Calculated properties

Formula & Space group & System & Functional & Remark & Largest on-site spin moment [Bohr magnetons] \\
\hline
Ca$_{2}$Al$_{2}$O$_{5}$ (calcium aluminum oxide) & No. 46 & Nb on the Ca site (NbCa), 1 out of 8 & GGA-PBEsol & doubtful: two programs disagree under PBEsol & 1.488 \\
TaWV$_{2}$S$_{8}$ (tantalum tungsten vanadium sulfide) & No. 156 & - & HSE06+D3(BJ) & - & 1.168 \\
Fe-Pt-Zn compound FePt$_{5}$Zn$_{4}$ & No. 123 & (110) surface, 6.0 Å thick film & HISS & - & 3.614 \\
TiVO3 & R-3 & - & vdW-DF-cx & - & 1.936 \\